hybrid DFT (HSE06) gives Rb on Li's site in Rb2Li14Pb3O14 (Immm) (site 16o at 0.23 0.34 0.13) a transition level above valence band (+2/0) of 1.15 eV and a transition level below conduction band (+2/0) of 2.28 eV.

hybrid DFT (HSE06) gives N_Te in tetragonal Ga4GeSb2Te (#121) a transition level above valence band (0/-1) of 0.01 eV and a transition level below conduction band (0/-1) of 0.90 eV.

r²SCAN with HSE06 band edges gives Cu_Mg in orthorhombic Mg3Rb4H10 (#64) (site (0, 0.12, 0.84), multiplicity 8, Wyckoff letter f) (remark: further charges may be stable) a transition level above valence band (+3/+1) of 0.68 eV, a transition level below conduction band (+3/+1) of 3.78 eV, a transition level above valence band (+1/0) of 2.35 eV, a transition level below conduction band (+1/0) of 2.11 eV, a transition level above valence band (0/-1) of 2.49 eV and a transition level below conduction band (0/-1) of 1.97 eV.

DD-RSH-CAM gives Ag vacancy in Ag2In2TeSe3 (C2) a transition level above valence band (0/-1) of 0.05 eV and a transition level below conduction band (0/-1) of 1.21 eV.